Calculated properties

Calculations on a (0001)-oriented rhombohedral elemental silver surface (R3̄m, #166) (7.0 Å thick film) with DFT-PBEsol yield a surface energy of 1.03 J/m2. Experiment gives Ag (Fm-3m) a mean surface energy of 1.13 J/m².
Calculations on a (010)-oriented orthorhombic P₂Te₃ surface (Pnma, #62) (3.8 Å thick film) with DFT-PBE yield a surface energy of 0.03 J/m2.
Calculations on a (001)-oriented orthorhombic dicobalt phosphide surface (6.5 Å thick film) with PET-OMat-S (machine-learned potential) yield a surface energy of 1.82 J/m2.
Calculations on a (010)-oriented orthorhombic HfFeSi surface (Pnma, #62) (7.9 Å thick film) with DFT-PBEsol (remark: doubtful) yield a surface energy of 2.87 J/m2.
With DFT-r2SCAN, we obtain for a (100)-oriented orthorhombic TaMn surface (Cmmm, #65) (11.1 Å thick film) (remark: doubtful: it includes the strain energy of another functional's geometry) a surface energy of 1.93 J/m2.
With WC, we obtain for a (110)-oriented triclinic GeCSi₄ surface (P1̄, #2) (13.8 Å thick film) (remark: doubtful: it includes the strain energy of another functional's geometry) a surface energy of 1.92 J/m2.
With optB88-vdW, we obtain for a (100)-oriented C54 titanium digermanide surface (3.8 Å thick film) (remark: doubtful: it includes the strain energy of another functional's geometry) a surface energy of 1.39 J/m2.
Calculations on a (110)-oriented monoclinic WMo₆ surface (C2/m, #12) (13.0 Å thick film) with DFT-PBE yield a surface energy of 3.03 J/m2.
With PET-OMAD-S (machine-learned potential), we obtain for the (11-20) surface of CdZnTe2 (P3m1) (6.6 Å film) a surface energy of 0.24 J/m2.
Calculations on the (11-20) surface of AuPdSn2 (P-3m1) (8.5 Å film) with PET-OMat-S (machine-learned potential) yield a surface energy of 0.64 J/m2.
Calculations on a (010)-oriented monoclinic Ag₂CuSn surface (P2₁/m, #11) (4.5 Å thick film) with DFT-PBE (remark: doubtful: it includes the strain energy of another functional's geometry) yield a surface energy of 0.64 J/m2.
Calculations on a (112̄0)-oriented trigonal Cd₂ZnTe₃ surface (P3m1, #156) (6.9 Å thick film) with DFT-PBE yield a surface energy of 0.21 J/m2.
With DFT-PBEsol, we obtain for a (110)-oriented cubic Li₂RhGa surface (F4̄3m, #216) (6.3 Å thick film) a surface energy of 1.12 J/m2.
Calculations on a (101̄0)-oriented wurtzite magnesium selenide surface (P6₃mc, #186) (18.3 Å thick film) with r2SCAN+D3(BJ) (remark: doubtful: it includes the strain energy of another functional's geometry) yield a surface energy of 0.62 J/m2.
Calculations on a (112̄0)-oriented hexagonal NaAuTe surface (P6₃/mmc, #194) (7.1 Å thick film) with MS2 (remark: doubtful: it includes the strain energy of another functional's geometry) yield a surface energy of 0.27 J/m2.
Calculations on a (001)-oriented rocksalt cadmium(II) oxide surface (11.8 Å thick film) with r2SCAN+D3(BJ) (remark: doubtful: it includes the strain energy of another functional's geometry) yield a surface energy of 0.99 J/m2. When CdO (Fm-3m) is measured, the mean surface energy is 0.5 J/m² (rough surface enthalpy from heat of dissolution of powder, heat of solution calorimetry).
Calculations on a (100)-oriented orthorhombic TiNiGe₂ surface (Pmn2₁, #31) (7.7 Å thick film) with DFT-PBEsol yield a surface energy of 1.30 J/m2.
Calculations on a (110)-oriented tetragonal ordered Ta₀.₅Nb₀.₅C surface (P4/mmm, #123) (8.9 Å thick film) with DFT-PBEsol yield a surface energy of 1.78 J/m2.
Calculations on a (100)-oriented monoclinic titanium orthosilicate surface (C2/m, #12) (13.3 Å thick film) with DFT-PBE (remark: doubtful: it includes the strain energy of another functional's geometry) yield a surface energy of 0.81 J/m2.
Calculations on the (110) surface of V2MnFe (P4/mmm) (8.0 Å film) with MACE-MPA-0 (machine-learned potential) yield a surface energy of 2.56 J/m2.
Calculations on the (001) surface of RuNi2Si6 (Immm) (5.8 Å film) with PET-OMat-S (machine-learned potential) yield a surface energy of 1.49 J/m2.
Calculations on a (001)-oriented orthorhombic Ba₂CuO₃ surface (Immm, #71) (12.9 Å thick film) with MACE-MPA-0 (machine-learned potential) yield a surface energy of 0.42 J/m2.
With PET-OMAD-S (machine-learned potential), we obtain for a (111)-oriented cubic Ti₃Sn surface (Pm3̄m, #221) (4.8 Å thick film) a surface energy of 1.50 J/m2.
Calculations on a (111)-oriented cuprite dicopper oxide surface (7.3 Å thick film) with DFT-PBEsol yield a surface energy of 0.93 J/m2.